According to ωB97M-V/SMD//B3LYP-D4, the breaking of the Ge-Si bond in a cluster model of SiGe, Ge(SiH3)(OH)2-SiH3, on reaction with HF2⁻ in the aqueous phase (no further explicit waters, etchant at 1 mol/L, associative path) (remark: this method missed its lab check; with so few waters the separated reactants lie too high, so the etchant seems too reactive) has an electronic energy of the post-reaction complex with respect to the separated reactants of -87.7 kJ mol⁻¹. At the ωB97M-V/SMD//B3LYP-D4 level, the Si-Si cleavage reaction between F⁻(aq) and the Si(OH)3-SiH3 cluster model of silicon (no further explicit waters, etchant at 1 mol/L, associative path) (remark: this method missed its lab check; with so few waters the separated reactants lie too high, so the etchant seems too reactive) shows an electronic energy of the post-reaction complex with respect to the separated reactants of -161.6 kJ mol⁻¹.